First-principles data

[DFT-r2SCAN] hexagonal YZnSi (P63/mmc): bulk modulus = 92 GPa
[DFT-r2SCAN] ThOs2Si2 (I4/mmm), no spin: bulk modulus = 191 GPa
[DFT-r2SCAN] cubic ZrCoNi4 (F-43m): density = 8.61 g/cm³, cohesive energy = 5.10 eV/atom, states at Fermi level = 0.623 per eV per atom
[DFT-HSE06] rhombohedral La2NiCoO6 (R-3): calculated band gap = 1.74 eV
[r²SCAN+D4] monoclinic Lu(OH)Cl2 (P21/m): energy of formation = -2.44 eV per atom
[DFT-r2SCAN] monoclinic Co4NiPt (C2/m): volume = 11.6 Å³ per atom
[DFT-r2SCAN] tetragonal Nb4N5 (I4/m): net moment = 0.00 μB per atom
[DFT-PBE] orthorhombic UBC (Cmcm): volume = 11.8 Å³ per atom